DFT results

rhombohedral In₆PoO₁₂ [R-3]
functional: r2SCAN meta-GGA
mean electron effective mass: 0.21 m_e

orthorhombic Pr₂NCl₃ [Ibam]
functional: r2SCAN shifted to the HSE06 gap
refractive index at long wavelengths: 2.04
electronic permittivity: 4.15
refractive index at 589 nm: 2.10
birefringence at long wavelengths: 0.051
birefringence at 589 nm: 0.061
Abbe number: 25